DFT results

francium copper chloride Fr2Cu2Cl5 in Imma by r2SCAN+rVV10 → DOS(E_F) (with SOC) 0.26 per eV per atom
Rb2LiPbBr5 in Cmc21 by r2SCAN+rVV10 shifted to the HSE06 gap → long-wavelength index of refraction 1.86, optical permittivity ε_opt 3.47, refractive index at 589 nm 1.92, birefringence in the long-wavelength limit 0.045, birefringence at 589 nm 0.053, ν_d 21
intermetallic La2FeIn8 in P4/mmm by r2SCAN → electric field gradient V_zz at La 0.33 ×10²¹ V/m², lanthanum electric field gradient (EFG) asymmetry parameter 0.00, La quadrupolar coupling constant C_Q (absolute value) 1.65 MHz, highest nuclear quadrupole resonance frequency of lanthanum 0.354 MHz, electric field gradient V_zz at Fe -0.60 ×10²¹ V/m², iron electric field gradient (EFG) asymmetry parameter 0.00
C16H13NO3S in P-1 by r2SCAN+rVV10 → energy separation ΔE to the next valence band 0.11 eV
potassium lead neptunium sulfide K3PbNp3S8 in R-3m by r2SCAN+rVV10 → net spin moment 0.7 Bohr magnetons per atom
KZnB3O6 in P-1 by r2SCAN shifted to the HSE06 gap → n(589 nm) at 53° from the a axis 1.51, real part of the refractive index at 589 nm with the electric field 28° off the b axis 1.59, refractive index (589 nm, 30° from c) 1.61
NiRhIr4 in P4/mmm by r2SCAN → Re ε_r at 633 nm wavelength -27, absorptive part ε_2 of the complex permittivity for 633 nm light 36
EuAsO2Cl in P2_1/m by r2SCAN → As quadrupolar coupling constant C_Q (absolute value) 218 MHz, highest nuclear quadrupole resonance frequency of arsenic 121 MHz, electric field gradient V_zz at Cl -1.79 ×10²¹ V/m², chlorine electric field gradient (EFG) asymmetry parameter 0.46, Cl quadrupolar coupling constant C_Q (absolute value) 3.54 MHz, highest nuclear quadrupole resonance frequency of chlorine 1.83 MHz
CaNpO4 in C2/m by r2SCAN → calculated bandgap 0.7 eV
Ba2CaAg2CuF14 in C2/c by r2SCAN → conduction-band density-of-states effective mass 15 m0, N_c at 300 K 1.4e+21 per cm³, ΔE to next CB (same spin) 0.00 eV, hole DOS effective mass 19 m0, 300 K effective density of valence-band states N_V 2.1e+21 per cm³, valence-band separation E_v1 − E_v2 within the VBM spin channel 0.00 eV
HgPoI in C2/m by r2SCAN+rVV10 → electron effective mass m_e* along the b direction 0.085 m0, effective mass of electrons at an angle of 29° to the normal of the ab plane 0.14 m0, effective mass of electrons in the [10−1] direction 0.34 m0
intermetallic Nb2PtAu in Cmmm by r2SCAN → DOS(E_F) (with SOC) 0.54 per eV per atom
PbHfCl6 in P-31c by r2SCAN+rVV10 → electron occupation of the 6s subshell per lead atom 2.0, mean energy of the filled lead 6s states measured from the valence band edge -5.59 eV, electron occupation of the 6p subshell per lead atom 1.2, electron occupation of the 5d subshell per hafnium atom 2.4, electron occupation of the 3p subshell per chlorine atom 5.4, mean energy of the filled chlorine 3p states measured from the valence band edge -1.78 eV
rubidium gold chloride Rb8Au5Cl in I-4 by r2SCAN → cell volume per atom 39 Å³/atom
RbAtCl4 in I4/mcm by r2SCAN → E_g (r2SCAN, no SOC) 2.59 eV
Y2Au3Zn in Fmmm by r2SCAN → interband imaginary permittivity ε″ at 3 eV 5.4, interband imaginary permittivity ε″ at 5 eV 6.1
cesium rubidium plutonium iodide CsRb2PuI8 in P2/m by r2SCAN+U → plutonium 6d density of states at the Fermi energy per eV per plutonium atom 0.001, plutonium 5f density of states at the Fermi energy per eV per plutonium atom 2.46, iodine 5p density of states at the Fermi energy per eV per iodine atom 0.11
intermetallic Sc6Ru7Ga16 in Fm-3m by r2SCAN → shortest Ru–Ga bond length 2.53 angstrom, shortest Sc–Ga bond length 2.83 angstrom
Li4GeIrO6 in C2 by r2SCAN → cell volume per atom 9 Å³/atom
intermetallic Ca4Pd3Ag2 in C2/m by r2SCAN → ⟨q_Bader⟩(Ca) 1.34 e, ⟨q_Bader⟩(Pd) -1.25 e, ⟨q_Bader⟩(Ag) -0.82 e
Na2VBr2Cl2 in Cmmm by r2SCAN+U+rVV10 → heat of formation -1.7 eV per atom
BaSiAs2 in I-42d by r2SCAN+rVV10 → electric field gradient V_zz at As 15.0 ×10²¹ V/m², arsenic electric field gradient (EFG) asymmetry parameter 0.71, As quadrupolar coupling constant C_Q (absolute value) 113 MHz, highest nuclear quadrupole resonance frequency of arsenic 60.9 MHz
C13H9ClN2O4 in P-1 by r2SCAN+rVV10 → energy separation ΔE to the next valence band 0.04 eV
intermetallic Ti4Ga5Sn in P4/m by r2SCAN → absorption cross section per particle volume (C_abs/V) for a small sphere immersed in water, 400 to 700 nm 13 μm²/μm³, absorption cross section per particle volume (C_abs/V) for a small sphere immersed in water, 700 to 1350 nm 5.2 μm²/μm³